DFT results

| Formula | Symmetry | Method | Result |
|---|---|---|---|
| HoPS4 | I41/acd | r²SCAN | phonon cut-off frequency ν<sub>max</sub> 605 cm^-1; highest zone-centre LO frequency 605 cm^-1; average phonon frequency 251 cm^-1; Debye temp. (from avg. phonon frequency) 481 K; largest gap in the vibrational density of states (VDOS) 122 cm^-1; vibrational zero-point energy 46.6 meV atom⁻¹ |
| Cu1 In4 S8 Sn1 | R3m, #160 | r²SCAN | phonon cut-off frequency ν<sub>max</sub> 344 cm^-1; average phonon frequency 179 cm^-1; Debye temp. (from avg. phonon frequency) 344 K; largest gap in the vibrational density of states (VDOS) 8 cm^-1; vibrational zero-point energy 33.3 meV atom⁻¹; c<sub>V</sub>(298 K) 0.361 kJ/(kg K) |